Computed values

We ran PET-OMAD-S (machine-learned potential) on chalcopyrite copper aluminium disulphide (space group I-42d, tetragonal) and found that its heat of formation is -0.84 eV/atom.

We ran vdW-DF2 on Cr2Pt9Cu (space group I4/mmm) (I4/mmm order with 67% unlike pairs) (remark: doubtful: it includes the strain energy of another functional's geometry) and found that its heat of formation is 0.02 eV/atom.

We ran optB86b-vdW on GaMgNi₂ (space group P4₂/mmc, tetragonal) (remark: doubtful: it includes the strain energy of another functional's geometry) and found that its heat of formation is -0.33 eV/atom.

When AuInNi₂Sb (space group P3m1, trigonal) is calculated with mBEEF, the heat of formation is -0.25 eV/atom.